{"formula": "La2PTe", "sg": "P4/mmm, No. 123", "xc": "optB88-vdW", "energy of mixing from LaTe and LaP in the Fm-3m structure [meV/atom]": 50.02}